PBEsol ΔSCF on r²SCAN+rVV10 geometries gives a surface Si atom (bonded to F and 2 Si, and to C of the adsorbate; 1.4 Å below the adsorbate-free surface's top heavy atom) beside reacted HCOOH (inserted into a surface Si-Si bond) on Si(100)-(2×1) with the dangling bond of every dimer atom saturated by one F (at a coverage of 0.85/nm²) (remark: other products may be lower) a Si 2p3/2 binding energy (referenced to the vacuum level of the adsorbate-free surface, calibrated to one measured line) of 106.88 eV and a Si 2p3/2 core-level shift with respect to the substrate line of 1.25 eV.

HSE06 ΔSCF on r²SCAN+rVV10 geometries predicts that a surface Si atom (bonded to 3 N, and to C of the adsorbate; 0.2 Å below the adsorbate-free surface's top heavy atom) beside reacted SiMe3(NHSiMe3) (split into C5H16NSi2 (on N and Si) and CH3 (on Si)) on clean (0001) surface of β-Si$_3$N$_4$ (at a coverage of 0.67/nm²) (remark: its lab check passed, but had no case like this; the surface is metastable, as it has a lower form; other products may be lower) has a Si 2p3/2 binding energy (referenced to the vacuum level of the adsorbate-free surface, calibrated to one measured line) of 107.00 eV and a Si 2p3/2 core-level shift with respect to the substrate line of 0.19 eV.